First-principles data

At the ωB97X-D3(BJ) level, gaseous NiCl2(NMe3)⁺ (quartet, in loosely held pieces, cation of: dichloro(trimethylamine)nickel) shows a shortest Ni–Cl interatomic distance of 2.040 Å and a Ni–N distance of 5.392 Å.